r2SCAN run on beta-gallia [C2/m, #12], N dopant on an O site adjacent to a Li dopant on a Ga site (N(O)–Li(Ga)), charge +3, on the O site with 3 Ga at 1.84 to 1.94 Å and the Ga site with 4 O at 1.84 to 1.87 Å finished: net Bader charge of one gallium atom located 3.0 Å from the centre of the defect = 1.93 e, net Bader charge of one gallium atom located 3.2 Å from the centre of the defect = 1.99 e, net Bader charge of one oxygen atom located 3.2 Å from the centre of the defect = -1.29 e, net Bader charge of one oxygen atom located 3.3 Å from the centre of the defect = -1.31 e, net Bader charge of one gallium atom located 3.3 Å from the centre of the defect = 1.98 e, net Bader charge of one gallium atom located 3.4 Å from the centre of the defect = 1.90 e
r2SCAN run on wurtzite gallium(III) nitride [P6_3mc, #186], Ag interstitial defect (Ag(i)), charge +1, atom: Ga with 4 N at 1.86 to 2.11 Å, 1 Ag at 2.29 Å and 3 Ga at 2.58 to 2.68 Å, part of the defect finished: QTAIM atomic charge of Ga in the ground state = 1.54 e, Δq_Bader(Ga) relative to the pristine bulk = -0.07 e
r2SCAN run on 3C-gallium(III) phosphide, H interstitial defect adjacent to an O dopant on a P site (H(i)–O(P)), charge +2 finished: Ga Bader charge averaged over 2 atoms located 2.2 Å from the center of the defect = 0.97 e, net Bader charge of one gallium atom located 2.9 Å from the centre of the defect = 0.74 e, P Bader charge averaged over 2 atoms located 3.2 Å from the center of the defect = -0.80 e, net Bader charge of one phosphorus atom located 3.3 Å from the centre of the defect = -0.81 e, net Bader charge of one gallium atom located 3.7 Å from the centre of the defect = 0.77 e, Ga Bader charge averaged over 3 atoms located 3.8 Å from the center of the defect = 0.80 e